DFT results

aqueous [La(C3H2O4)2(H2O)7]⁻ ion, tricapped trigonal prismatic, singlet, ligand bound by 2 carboxyl O; ligand, in any protonation state: malonate | B3LYP-D4/C-PCM with no outer waters | La–O(carboxy) bond length, shortest 2.553 Å | longest La–O(carboxyl) bond length 2.581 Å | shortest La–O(water) distance 2.657 Å | longest La–O(aqua) distance 2.719 Å